Computed values

Q: What does GGA-PBEsol give for diffusion of sulfur along a Σ7 (321)[1̄11] symmetrical tilt grain boundary in face-centered cubic rhodium (remark: the same calculation in r2SCAN missed its lab check)?
A: The relative energy of substitutional S, referenced to the most stable S state there is 0.00 eV, the energy difference between the substitutional S–vacancy pair on Rh sites and the most stable state of S there is 0.77 eV and the ΔE_int for S (interstitial or interstitialcy, relative to the most stable S state there) is 0.09 eV.

Task: estimate the r²SCAN result for S diffusion along the coincidence interface of Cu(111) with bcc Ta(110) (near-coincidence match 14:10, rotated through 10.2°, Ta layer strained in plane by 3.1% and -2.7%) (remark: this method missed its lab check; an idealized interface).
Answer: relative energy of substitutional S, referenced to the most stable S state there 0.15 eV, energy difference between the substitutional S–vacancy pair on Cu sites and the most stable state of S there 0.10 eV and ΔE_int for S (interstitial or interstitialcy, relative to the most stable S state there) 0.00 eV